First-principles data

Formula  Symmetry  System  Method  Result
In$_4$PAs$_3$  Amm2, No. 38  -  DFT (r2SCAN)  bulk elastic modulus 60 GPa
Cs$_3$SO$_4$H  P$\bar{4}$3m, No. 215  +2% uniaxial strain along [111], other dimensions held  hybrid DFT (HSE06)  average nearest-neighbor distance ⟨d$_{NN}$⟩ 2.163 Å; minimum first-shell distance around O 1.477 Å; distance from O to its farthest first-shell neighbor 1.477 Å